DFT results

* (2×2)-O_fcc/Pt(111) at θ_O = 0.25, surface Pt atom (bonded to 9 Pt, and to C of the adsorbate; 1.0 Å below the adsorbate-free surface's top heavy atom; one of 2 alike) beside the adsorbed product of the step RuCp2 → Ru(C5H5)* + C5H5*, at a coverage of 0.94/nm²: r2SCAN+rVV10 (remark: the program warned about the relaxation's electronic state; the product may have lower forms) d_min(Pt–Pt) 2.71 angstrom, max. Pt-Pt bond distance 2.93 angstrom, surface–adsorbate Pt–C bond length 2.14 angstrom